| Crystal | Symmetry | Functional | CIELAB lightness L* | CIE a* | Colour coordinate b* | C* |
|---|---|---|---|---|---|---|
| GaSn4Te5 | Immm | r2SCAN+rVV10 | 88 | 3 | 4 | 5 |